First-principles data

Al (aluminum) in No. 225, interstitial B at the dislocation whose line lies at 60° to its 1/2⟨110⟩ Burgers vector, 1/2⟨110⟩(111) slip system, dislocation line along ⟨110⟩, one defect every 8.5 Å along the dislocation
functional: r²SCAN on PBEsol geometries
remark: this method missed its lab check
binding energy to the dislocation (positive = attractive): 0.72 eV